r2SCAN predicts that LaRu2PN (#63) has a Drude plasma frequency of 3.7 eV, a ⟨v_F²⟩^(1/2) of 0.36 ×10⁶ m/s, an Allen–Dynes logarithmically averaged phonon energy of 18 meV, a coupling-weighted RMS phonon energy of 26 meV, a λ⟨ω²⟩ of 560 meV² and a median phonon energy weighted by α²F(ω)/ω of 16 meV.
r2SCAN gives YZn3 (#62) an ωp (E ∥ a) of 3.8 eV, an ωp (E ∥ b) of 4.2 eV and a c-axis plasma frequency of 3.2 eV.
r2SCAN gives Mg4RhPtSi2 (#187) a Drude plasma frequency of 4.8 eV, a ⟨v_F²⟩^(1/2) of 0.96 ×10⁶ m/s, an Allen–Dynes logarithmically averaged phonon energy of 22 meV, a coupling-weighted RMS phonon energy of 28 meV, a λ⟨ω²⟩ of 140 meV² and a median phonon energy weighted by α²F(ω)/ω of 21 meV.
PBEsol+SOC gives HfSn (#198) a Drude plasma frequency of 3.1 eV, a ⟨v_F²⟩^(1/2) of 0.29 ×10⁶ m/s, a N(EF) for both spins of 0.93 per eV per atom, an electron–phonon mass-enhancement parameter λ of 1.12, an electron-phonon coupling parameter for transport of 1.08 and a phonon energy ħω where cumulative λtr(ω) reaches λtr/2 of 7.8 meV.